Simulation summary

| formula | space group | system | functional | remark | result |
|---|---|---|---|---|---|
| non-crystalline In–Ga–Zn oxide with [In]:[Ga]:[Zn] = 1:4:1 | - | Ga atom (bonded to 5 O; 3.58 Å from the defect) at an O vacancy with one H 2.6 Å away (charge -1; as H on metal; the missing O was bonded to 1 In and 2 Ga; the metals nearest to the vacant site are Ga at 1.4 Å, In at 1.9 Å, Ga at 2.1 Å, Zn at 3.1 Å and Ga at 3.4 Å) | HSE06 on r2SCAN geometries | such values missed their lab check; a learned potential made the glass; metals trap two of the electrons, and in HSE06 such forms are almost never as stable as charge +1 | nuclear quadrupole coupling constant C_Q of ⁷¹Ga -28.4 MHz |
| amorphous indium gallium oxide with an atomic In:Ga ratio of 1:2 | - | O vacancy (charge +1; the missing O was bonded to 1 In and 2 Ga; nearest metals Ga at 1.6 Å, In at 1.8 Å, Ga at 2.6 Å, Ga at 3.3 Å and In at 3.4 Å) | HSE06 on r2SCAN geometries | not checked against measurements; a learned potential made the glass; this form is never the stable one in HSE06 | In, Ga and H hyperfine-induced ESR width (SD of the full spectrum about its centre) 137.9 mT; rms EPR linewidth ΔB_rms (whole pattern, In, Ga and H hyperfine structure, top-contributing nucleus left out) 57.2 mT; effective fraction of the ~180-atom cell over which the spin is delocalised (participation ratio) 0.039 |
| the reaction SiH3N(CH3)2* → N(CH3)2* + SiH3* on Si-terminated tetragonal MoSi2(112) precovered with 1.8 C6H6 per nm² | - | 1.65 nm² cell | RPBE//rev-vdW-DF2 | an adsorbed state may be short-lived; the barrier may be too high, as the path starts above the reactants' lowest state; the surface itself rearranges; the reactant is unbound in this method, so this means little | activation barrier relative to the adsorbed reactant 1.17 eV |
| hydroxylated beta-phase Ga2O3(010) carrying 5.8 on-top OH and 5.8 bridging OH per nm² | - | etch step *Ga + *OH + HF(g) + HF(g) → *Ga-F + HF(g) + H2O(g) (HF turning OH into H2O, with a second HF as the proton's relay), 1.37 nm² surface cell | HSE06-D3(BJ)//r2SCAN+rVV10 | the saddle covers only a later part of the step | calculated transition-state bandgap of the thin slab with surface states 4.63 eV |
| clean palladium (111) surface | - | reaction TiCl4 → TiCl3* + Cl* (dissociative adsorption), 1.05 nm² surface cell | r2SCAN+rVV10 | this method missed its lab check on barriers; r2SCAN+rVV10's magnetism here may be an artefact | Ea (relative to the adsorbed state) 0.13 eV; ETS relative to separated reactants -2.05 eV; activation energy for the back reaction 0.20 eV; overall activation energy, largest rise from any state to a later one 0.13 eV |
| ZrSi2 | Cmcm | Sb diffusion by exchange with a vacancy, on Si's site, paired with a Si vacancy, axes c < a < b | r²SCAN | this method missed its lab check | activation energy of diffusion at a fixed vacancy concentration 0.84 eV |
| a-InGaZnO4 (cooling rate 3 K/ps) | - | In atom (bonded to 5 O at 2.04 to 2.52 Å), pristine structure from quench run 6 | r²SCAN | such values missed their lab check, which had only other elements; a learned potential made the glass | ¹¹⁵In NQCC (C_Q) -261 MHz; EFG tensor asymmetry 0.54 |
| Al | Fm-3m | Cl atom adsorption on the (111) surface, unreconstructed vicinal (332), close-packed B-type steps (triangular microfacet), terrace width 13.1 Å, one Cl per 8.5 Å of step length, Cl at a step site bound to 1 step-edge Al | GGA-PBEsol | converged only to about 0.04 eV | ΔΦ relative to the clean surface 0.44 eV |
| regular Ge-Ge bond with added H and OH near the interface of GeO2 on Ge(001) | - | at a depth of 1.1 Å in the Ge from interface 1 | HISS | one site in one model; shallow levels aren't counted; a lower structure may be missing | charge state of lowest formation energy over the whole Ge band gap 0.00 e |
| NbC | Fm-3m | Ga migration by the vacancy mechanism, on C's site, paired with a vacancy of C | r²SCAN | not checked against measurements; activation energies built on it missed their lab check | barrier to long-range 3D migration 2.69 eV; peak energy of the highest impurity–vacancy exchange step, measured from the most strongly bound impurity–vacancy pair 2.69 eV |
| the second intermediate in the aqueous oxidation of the Si-H bond of SiH2(NH2)-H (a cluster model of hydrogen-rich nitride or polysilazane) by HO2⁻ | - | 3 further explicit waters, etchant at 1 mol/L, multistep oxidation; at this point: adduct | B3LYP-D4/C-PCM | - | Si–H(leaving group) distance 1.489 angstrom; length of the new Si-O bond 1.744 angstrom; angle subtended at the central atom by the added group and the leaving group 91 ° |
| 4H-SiC | P63mc | S on C's site next to a vacancy of Si, 4H polytype, charge +1, spin 3/2, on the hexagonal site of Si and the quasi-cubic site of C, about Cs symmetry, nucleus: C with 4 Si at 1.88 to 1.90 Å, 2.91 Å from the atom with the most spin, mean of 2 alike | DD-PBE0 on HSE06 geometries | a state with opposed spins is lower; the ground state is unsure | ¹³C isotropic hyperfine parameter a_iso 5.99 MHz; dipolar ¹³C hyperfine coupling constant T (A∥ = a_iso + 2T) 1.51 MHz; integrated spin magnetization in the atom's Voronoi volume 0.041 electrons |